crystal	symmetry	theory	remark	result
ordered Cd0.5Hg0.5SnS2	I-42m	DFT-HSE06	-	calculated band gap 0.9 eV
Co2Ge6Ni3Pt	Pm	MACE-MPA-0 (machine-learned potential)	without LO-TO splitting	highest zone-center phonon frequency 252 cm⁻¹
V2Pt2Se5Te3	P3m1	DFT (LDA)	-	net magnetic moment 0.2 μB per atom
C6H6Cl6FeO9Ru2	P-1	optB88-vdW	-	net magnetic moment 0.1 μB per atom
LiAcFeH6	P3m1	DFT-PBEsol	-	formation energy -0.5 eV per atom
HfCu4Zn	F-43m	DFT-r2SCAN	-	volume 13 Å³ per atom
HI2K	R-3m	BEEF-vdW	-	volume 48 Å³ per atom
ordered Sc1.5In0.5N	P6_3/mmc	DFT-r2SCAN	-	lattice constant a 3.244 Å; lattice constant c 20.05 Å; density 5.047 g/cm³; mean distance to the nearest neighbour 2.372 Å